Calculated properties

* a-HfO2–TiO2–Y2O3 (55.4 mol% HfO2, 35.9 mol% TiO2, 8.7 mol% Y2O3): DFT-r2SCAN (remark: a learned potential made the glass) static dielectric constant 22.3
* a-As13Sb17Te70 (at.%): r²SCAN+rVV10 (remark: a learned potential made the glass) density 5.739 g/cm³, Young's modulus 19.9 GPa, mean coordination 2.49, mean bond length 2.815 Å, formation energy 0.0738 eV/atom
* a-In2O3–SnO2–ZnO (22.7 mol% In2O3, 39.3 mol% SnO2, 38 mol% ZnO): r²SCAN with HSE06's shift (remark: a learned potential made the glass) refractive index at 633 nm 2.112
* amorphous As50Se50: r²SCAN+rVV10 (remark: a learned potential made the glass) density 4.455 g/cm³, Young's modulus 16.9 GPa, mean coordination 2.50, mean bond length 2.442 Å, formation energy -0.00904 eV/atom